Computed values

compound & symmetry & case & theory & remark & electron affinity [eV] & measured \\
\hline
PbZrS$_{2}$F$_{2}$ & P4mm & free-standing 2D crystal, 1L & HSE06@PBE & doubtful & 4.37 & - \\
WMoS$_{4}$ (tungsten molybdenum sulfide) & Pmma & free-standing 2D crystal, 3L & DFT-LDA & - & 4.54 & - \\
Ge$_{2}$Si$_{3}$ & C2/m & (110) surface, 7.7 Å layer with hydrogen surface passivation & TPSS & - & 3.34 & - \\
rutile MgF$_{2}$ & P4$_{2}$/mnm & (001) surface, t$_{film}$ = 4.6 Å & DFT-LDA & - & 2.16 & - \\
ZnSiN$_{2}$ & P3m1 & (11$\bar{2}$0) surface, t$_{film}$ = 7.6 Å & DFT (PBEsol) & - & 4.15 & - \\
Al$_{2}$PAs & R3m & (11$\bar{2}$0) surface, t$_{film}$ = 9.9 Å & DFT (PBEsol) & - & 4.73 & - \\
Bi2O2Se & I4/mmm & (101) surface, 7.5 Å film & DFT (r2SCAN) & - & 2.90 & - \\
Na$_{2}$AgIn$_{3}$S$_{6}$ (sodium silver indium sulfide) & C2/m & (010) surface, t$_{film}$ = 5.7 Å & DFT (r2SCAN) & - & 3.34 & - \\
stishovite (SiO2) & P42/mnm & (110) surface, 8.9 Å film & HSE06@PBE & - & 3.50 & SiO2 (amorphous): electron affinity = 0.9 eV (300 K, approximate) \\
Al$_{4}$GeO$_{8}$ & C2/m & (001) surface, t$_{film}$ = 22.7 Å & LAK & - & 3.92 & - \\
BiSbSeTe$_{2}$ & R3m & free-standing 2D crystal, 1L & DFT-LDA & doubtful & 4.74 & - \\
AlN (aluminum nitride) & - & free-standing 2D crystal & RPBE & - & 2.35 & - \\
Ag$_{2}$InGaSe$_{4}$ (silver indium gallium selenide) & I$\bar{4}$ & (100) surface, t$_{film}$ = 6.0 Å & DFT (PBEsol) & - & 4.93 & - \\
GeSe & - & sheet & hybrid DFT (HSE06) & - & 3.16 & - \\
lonsdaleite (C) & - & (10$\bar{1}$0) surface, 6.5 Å layer with hydrogen surface passivation & r2SCAN+D4 & - & 0.54 & - \\
Rb$_{2}$ClBr & P4/mmm & (110) surface, t$_{film}$ = 5.8 Å & PW91 & - & 1.67 & - \\